Formula & System & Functional & Remark & Result \\
\hline
H in-diffusion at Al-terminated RuAl(100) & weakest-bound atom of a 9.8 atoms/nm² H adlayer (7 per supercell), from its preferred adsorption site to its preferred subsurface site in the top 2.15 Å, others still adsorbed & r2SCAN+rVV10 on rescaled rev-vdW-DF2 geometries & not checked against measurements & E_a (overall, without ZPE) 1.09 eV \\
α-cristobalite SiO2(101) with 4.9 single silanols per nm² & etch step (*O)2SnF2 + HF(g) + H2O(g) → (*O)SnF3···*OH + H2O(g) (HF adding across the Sn-O back bond, with H2O as the proton's relay; once the site has reacted with 1 HF; Sn in place of the reacting Si atom; the site also has a dative bond to *OH), 1.63 nm² cell & r2SCAN+rVV10 & not checked against measurements & energy of reaction for infinitely separated reactants and products -0.89 eV \\